Ba2Sr2Ag4SbAs3 in Cm, #8 by DFT-HSE06 => calculated energy gap 0.42 eV
ordered HgTe0.75Se0.25 in P-43m, #215 by PET-OMat-S (machine-learned potential) => heat of formation -0.16 eV atom⁻¹
YAgO2 in P63/mmc by MS-PBEl => heat of formation -2.28 eV atom⁻¹
CGe2Si5 in P3m1, #156 by GFN1-xTB (tight binding) => lowest zone-center optical phonon frequency (negative if imaginary) 55.85 cm⁻¹
MgBe2SeS2 in Cc, #9 by DFT-HSE06 (remark: doubtful: it includes the strain energy of another functional's geometry) => E_mix (ref. MgBe2Se3 and MgBe2S3, both Cc) 3.560 meV per atom
La4N2S3 in C2/c, #15, -1.5% uniaxial deformation along [010] by PET-MAD-S 1.6 (machine-learned potential) => cell volume per atom 23.6 Å³ per atom
Pb3Ge2S2Se3 in R3m, #160 by PET-OMat-S (machine-learned potential) => lowest zone-center optical phonon frequency (negative if imaginary) 19.11 cm⁻¹
Hf2TiSe6 in R-3, #148 by r2SCAN+D3(BJ) => calculated energy gap 0.31 eV
Ti2Sn3C5 in R3m by DFT-HSE06 => calculated energy gap 1.44 eV
rutile SnO2 in P42/mnm, +1.5% biaxial strain in the (100) plane, other dimensions held by HISS => calculated direct band gap 3.978 eV, elastic strain energy 9.067 meV per atom, avg. in-plane stress (+ = tension) 7.985 GPa [lab value: SnO2 (P42/mnm): band gap 3.6 eV (n-type)]
TiRuAl2 in F-43m, #216 by PET-OMat-S (machine-learned potential) => cell volume per atom 14.6 Å³ per atom
PbMg4Te3Se2 in C2/m, #12 by PET-MAD-S 1.6 (machine-learned potential) => heat of formation -1.01 eV atom⁻¹
In2Ga4P3Sb3 in P3m1, #156 by DFT-r2SCAN => cell volume per atom 26.3 Å³ per atom
TaWCo4 in Cmmm, #65, in the TaWMo4 lattice by DFT-PBEsol => DOS within ~0.2 eV of EF 1.259 states/eV per atom, spin polarization near EF -48.56 %, highest spin magnetic moment among all atomic sites 1.042 μ_B
NaGeO6I in P312, -3% biaxial strain in the (0001) plane, other dimensions held by DFT-HSE06 => lowest zone-center optical phonon frequency (negative if imaginary) 167.7 cm⁻¹
W3Ge5As in C2, #5, in the Ta3Ge5As lattice by DFT-PBEsol (remark: without LO-TO splitting) => highest Γ-point phonon frequency 247 cm⁻¹